Calculated properties

α-Al2O3 (R-3c), C on O's site, charge -1, spin 1/2, about C2 symmetry, nucleus: Al with 1 C at 1.88 Å and 5 O at 1.88 to 2.06 Å, 1.88 Å from the atom with the most spin, mean of 2 alike by DD-PBE0 on HSE06 geometries → ²⁷Al nuclear quadrupole coupling constant (NQCC) -16.0 MHz, Voronoi spin population of the atom 0.018 electrons
AlN, antisite Al on the N sublattice, charge +1, spin 3/2, about C3v symmetry, nucleus: Al with 4 Al at 2.37 to 2.39 Å, part of the defect and with the most spin by DD-PBE0 on HSE06 geometries → ²⁷Al nuclear quadrupole coupling constant (NQCC) -3.98 MHz, Voronoi spin population of the atom 1.173 electrons